DFT results

When Mg₃RhAl₃Si₂ [No. 189] is calculated with DFT-PBEsol (remark: without LO-TO splitting), the ω_max(Γ) is 332 1/cm.

We ran MACE-MPA-0 (machine-learned potential) on BaPdCuGa [No. 160] (remark: without LO-TO splitting) and found that its ω_max(Γ) is 175 1/cm.

We ran DFT-PBEsol on Mg₂TaN₃ [No. 15] (remark: without LO-TO splitting) and found that its ω_max(Γ) is 796 1/cm.

We ran MACE-MPA-0 (machine-learned potential) on NbCoSi [No. 129] (remark: without LO-TO splitting) and found that its ω_max(Γ) is 352 1/cm.

When CsNa5Bi2 [P3m1] is calculated with DFT-PBEsol (remark: without LO-TO splitting), the ω_max(Γ) is 193 1/cm.

We ran PET-MAD-S 1.6 (machine-learned potential) on Nb3W2Mo4 [P-3m1] (remark: without LO-TO splitting) and found that its ω_max(Γ) is 211 1/cm.

When Ti4CrAlC2 [P-6m2] is calculated with MACE-MPA-0 (machine-learned potential) (remark: without LO-TO splitting), the ω_max(Γ) is 561 1/cm.

We ran PET-OMAD-S (machine-learned potential) on Hg₃Zn₂SeTe₄ [No. 44] (remark: without LO-TO splitting) and found that its ω_max(Γ) is 188 1/cm.

When SrTl2O2 [R-3m] is calculated with rVV10 (remark: without LO-TO splitting), the ω_max(Γ) is 400 1/cm.

We ran PET-OMat-S (machine-learned potential) on Ag₂MnCr₂S₆ [No. 12] (remark: without LO-TO splitting) and found that its ω_max(Γ) is 382 1/cm.

We ran PET-MAD-S 1.6 (machine-learned potential) on SrMg₂Zn₂ [No. 139] (remark: without LO-TO splitting) and found that its ω_max(Γ) is 245 1/cm.

We ran DFT-PBEsol on Mg2YPd4Al [R-3m] (remark: without LO-TO splitting) and found that its ω_max(Γ) is 321 1/cm.

We ran rVV10 on Sn₂Te₂Se [No. 166] (remark: without LO-TO splitting) and found that its ω_max(Γ) is 153 1/cm.

When TiCo₂Al₂ [No. 160] is calculated with PET-OMat-S (machine-learned potential) (remark: without LO-TO splitting), the ω_max(Γ) is 334 1/cm.

When PdTeO₃ [No. 11] is calculated with rVV10 (remark: without LO-TO splitting), the ω_max(Γ) is 618 1/cm.

We ran DFT (r2SCAN) on TlNi3O6 [C2/m] (remark: without LO-TO splitting) and found that its ω_max(Γ) is 640 1/cm.

We ran MACE-MPA-0 (machine-learned potential) on Y3CuGa2Al3 [P-62m] (remark: without LO-TO splitting) and found that its ω_max(Γ) is 254 1/cm.

We ran SevenNet-0 (machine-learned potential) on Ti₃PdAl₂ [No. 65] (remark: without LO-TO splitting) and found that its ω_max(Γ) is 276 1/cm.

We ran PET-OMat-S (machine-learned potential) on Pb₂CdTe₃ [No. 71] (remark: without LO-TO splitting) and found that its ω_max(Γ) is 106 1/cm.

We ran SevenNet-0 (machine-learned potential) on Ca₂Pd₂Cu [No. 43] (remark: without LO-TO splitting) and found that its ω_max(Γ) is 244 1/cm.

When Pt₆Cu₅As [No. 71] is calculated with SevenNet-0 (machine-learned potential) (remark: without LO-TO splitting), the ω_max(Γ) is 215 1/cm.

We ran DFT-PBEsol on Sc₂PBi [No. 194] (remark: without LO-TO splitting) and found that its ω_max(Γ) is 337 1/cm.

We ran DFT (r2SCAN) on BaRu2BP [I4mm] (remark: without LO-TO splitting) and found that its ω_max(Γ) is 531 1/cm.

When Sc₃HfCu₂ [No. 99] is calculated with SevenNet-l3i5 (machine-learned potential) (remark: without LO-TO splitting), the ω_max(Γ) is 205 1/cm.